Calculated properties

Hf2Zr4C3Sb3 [C2/c] by r2SCAN meta-GGA => per-atom electron population of the occupied Hf(5d) states 3.0, per-atom electron population of the occupied Zr(4d) states 3.0, per-atom electron population of the occupied C(2p) states 3.3, DOS-weighted average of E − E$_{F}$ over occupied C 2p states -3.45 eV, per-atom electron population of the occupied Sb(5s) states 1.6, DOS-weighted average of E − E$_{F}$ over occupied Sb 5s states -9.92 eV
monoclinic HgIn$_{4}$I$_{2}$Br$_{2}$ [C2/m, no. 12] by r2SCAN meta-GGA => r2SCAN band gap before spin-orbit correction 0.12 eV